r2SCAN+U run on PbCo(SeO₃)₂ (Pna2₁, orthorhombic) finished: hole effective mass along b = 2.5 m_0, hole effective mass along [001] = 6.0 m_0, hole effective mass along a = 8.2 m_0
r²SCAN run on Ru₂Ir (Cm, monoclinic) finished: Ru 4d partial density of states at the Fermi level per eV per Ru atom = 0.79, Ir 5d partial density of states at the Fermi level per eV per Ir atom = 0.64
r²SCAN run on Zr₅PdZn₄ (P4/mmm, tetragonal) finished: reflectance (λ = 450 nm) = 51 %, reflectance (λ = 550 nm) = 57 %, reflectance (λ = 633 nm) = 56 %, reflectance (λ = 650 nm) = 55 %
r²SCAN run on Co₂RuGa₃ (P4/mmm, tetragonal) finished: mean Bader effective charge Q_B of Co = -0.29 e, mean Bader effective charge Q_B of Ru = -0.63 e, mean Bader effective charge Q_B of Ga = 0.40 e
r²SCAN run on CaSc₃Zn₄ (P4/mmm, tetragonal) finished: plasma energy ħω_p = 4.08 eV, rms electron group velocity at E_F = 4.54 ×10⁵ m/s, ρλ = 14.1 ×10⁻¹⁶ Ω m², minimum plasma frequency = 3.33 eV, maximum plasma energy ħω_p = 4.40 eV, best-axis ρλ = 12.1 ×10⁻¹⁶ Ω m²
r²SCAN run on YPdCuZn (R3m) finished: plasma energy ħω_p = 5.80 eV, rms electron group velocity at E_F = 6.65 ×10⁵ m/s, ρλ = 10.7 ×10⁻¹⁶ Ω m², minimum plasma frequency = 3.96 eV, maximum plasma energy ħω_p = 6.53 eV, best-axis ρλ = 8.78 ×10⁻¹⁶ Ω m²
r²SCAN run on Sr₂TlSi₂ (Cmmm, orthorhombic) finished: wavelength of the dip in R(λ) = 570 nm, reflectance R(λ_dip) = 33 %
r2SCAN+rVV10 shifted to the HSE06 gap run on CsRb₂YBr₆ (P2₁/c, monoclinic) finished: refractive index at 9° from [001] at a wavelength of 589 nm = 1.72, index of refraction at 589 nm approximately perpendicular to the bc-plane = 1.72, refractive index n along [010] at λ = 589 nm = 1.73
r2SCAN+SOC run on TlMnAs₃S₆ (P31c, trigonal) finished: MAE/V = -0.11 MJ/m³, magnetic anisotropy energy (MAE) = -0.19 meV per magnetic atom
r2SCAN shifted to the HSE06 gap run on Rb₄Pa₃UO₁₂ (Im3̄m, cubic) finished: direct-transition absorption onset at α = 10 × 10⁴ cm⁻¹ = 6.05 eV, α_direct at λ = 589 nm = 0.00 per μm, maximum theoretical PV efficiency for a 0.5-micrometer-thick absorber (direct absorption only) = 0.0 %
r2SCAN+rVV10 run on C8H3BrS3 (P21/c) finished: occupation n_2p per C atom = 3.0, occupation n_1s per H atom = 0.6, H 1s-band center vs. VBM (occupied states) = -7.16 eV, occupation n_3p per S atom = 3.9, S 3p-band center vs. VBM (occupied states) = -4.25 eV, occupation n_4p per Br atom = 5.0
r²SCAN run on Mg₅Au₂Ga (Pbam, orthorhombic) finished: zz component of the Ga electric-field-gradient tensor in its principal axis system = 7.55 ×10²¹ V/m², (V_xx − V_yy)/V_zz at the Ga site = 0.29, magnitude of the Ga quadrupole coupling constant = 31.2 MHz, Ga NQR frequency ν_NQR (highest line) = 15.8 MHz
r²SCAN run on LaNi2Zn4 (P42/mnm) finished: nearest-neighbour Ni–Zn distance = 2.50 Å, nearest-neighbour La–Ni distance = 2.77 Å
r²SCAN run on Dy₃Si₂O₆Cl₅ (C2/m, monoclinic) finished: nearest-neighbour Si–O distance = 1.61 Å, nearest-neighbour Dy–O distance = 2.21 Å, nearest-neighbour Dy–Cl distance = 2.64 Å
r2SCAN+rVV10 run on KMnVTe3 (P21/m) finished: occupation n_3p per K atom = 6.0, K 3p-band center vs. VBM (occupied states) = -14.51 eV, occupation n_3d per Mn atom = 5.5, Mn 3d-band center vs. VBM (occupied states) = -3.26 eV, occupation n_3d per V atom = 3.8, V 3d-band center vs. VBM (occupied states) = -1.52 eV
r2SCAN shifted to the HSE06 gap run on K₃LiPd₂O₆ (C2/m, monoclinic) finished: direct-transition absorption onset at α = 1 × 10⁴ cm⁻¹ = 3.09 eV, calculated absorption onset energy minus bandgap = 0.12 eV, direct-transition absorption onset at α = 10 × 10⁴ cm⁻¹ = 3.23 eV, α_direct at λ = 589 nm = 0.00 per μm, maximum theoretical PV efficiency for a 0.5-micrometer-thick absorber (direct absorption only) = 3.3 %
r²SCAN run on Ni₁₅RhZn₄ (P4/mmm, tetragonal) finished: average Bader volume per Ni atom = 11.1 Å^3, average Bader volume per Rh atom = 14.2 Å^3, average Bader volume per Zn atom = 10.5 Å^3
r2SCAN+rVV10 run on Y4AuTe3 (Cmmm) finished: heat of formation = -1.4 eV/atom
r2SCAN+rVV10 run on C₉H₉NO₃ (P1̄, triclinic) finished: zz component of the N electric-field-gradient tensor in its principal axis system = -2.47 ×10²¹ V/m², (V_xx − V_yy)/V_zz at the N site = 0.44, magnitude of the N quadrupole coupling constant = 1.22 MHz, N NQR frequency ν_NQR (highest line) = 1.05 MHz
r²SCAN run on MnTe₂ (Pnnm, orthorhombic) finished: magnetic moment = 0.0 μ_B/atom
r²SCAN run on SrCaMg₂In₂ (P3̄m1, trigonal) finished: zz component of the Sr electric-field-gradient tensor in its principal axis system = -1.99 ×10²¹ V/m², (V_xx − V_yy)/V_zz at the Sr site = 0.00, magnitude of the Sr quadrupole coupling constant = 14.7 MHz, Sr NQR frequency ν_NQR (highest line) = 2.44 MHz, zz component of the Ca electric-field-gradient tensor in its principal axis system = 0.30 ×10²¹ V/m², (V_xx − V_yy)/V_zz at the Ca site = 0.00
r2SCAN+U+rVV10 shifted to the HSE06 gap run on Cs4Mn3SnCl12 (Im-3m) finished: long-wavelength refractive index = 1.85, high-frequency dielectric constant = 3.44, refractive index at a wavelength of 589 nm = 1.90, ν_d = 23, direct-transition absorption onset at α = 1 × 10⁴ cm⁻¹ = 3.87 eV, calculated absorption onset energy minus bandgap = 0.09 eV
r²SCAN run on YPd₂Au₈ (C2/m, monoclinic) finished: reflectance (λ = 450 nm) = 49 %, reflectance (λ = 550 nm) = 55 %, reflectance (λ = 633 nm) = 60 %, reflectance (λ = 650 nm) = 60 %
r²SCAN run on BaPd₂Al (Pmmn, orthorhombic) finished: reflectance (λ = 450 nm) = 43 %, reflectance (λ = 550 nm) = 54 %, reflectance (λ = 633 nm) = 65 %, reflectance (λ = 650 nm) = 66 %
r2SCAN+rVV10 run on K2USb2Se6 (C2/m) finished: magnitude of the Sb quadrupole coupling constant = 44.6 MHz, Sb NQR frequency ν_NQR (highest line) = 12.8 MHz
r²SCAN run on Mg₂InAl (Pmmm, orthorhombic) finished: average Bader volume per Mg atom = 7.4 Å^3, average Bader volume per In atom = 35.7 Å^3, average Bader volume per Al atom = 32.4 Å^3
r²SCAN run on Nb₆RuAu (Pm3̄, cubic) finished: elastic constant C11 = 387 GPa, elastic constant C12 = 119 GPa, elastic constant C44 = 65.4 GPa
r²SCAN run on NdRu₄Sb₁₂ (Im3̄, cubic) finished: elastic constant C11 = 205 GPa, elastic constant C12 = 53.3 GPa, elastic constant C44 = 43.1 GPa
r2SCAN+rVV10 shifted to the HSE06 gap run on Na₂Ge(OH)₆ (R3̄, rhombohedral) finished: n_o(589 nm) = 1.58, refractive index n_c at 589 nm = 1.60
r²SCAN run on ScNi₁₅Ge₄ (P4/mmm, tetragonal) finished: heat of formation = -0.3 eV/atom
r²SCAN run on SrSn₈ (I4/mmm, tetragonal) finished: CIELAB lightness L* = 90, colour parameter a* = -1, b* value = -1, CIE 1976 a,b chroma = 2
r2SCAN+rVV10 run on Ga₄BiAs₃ (P4̄3m, cubic) finished: 400–700 nm absorption cross section per volume of a sphere in water in the small-particle limit = 6.9 μm²/μm³, 700–1350 nm absorption cross section per volume of a sphere in water in the small-particle limit = 1.2 μm²/μm³